Computed values

## SnIn2GeS4 [P2/m]
GGA-PBEsol results
bulk modulus: 66 GPa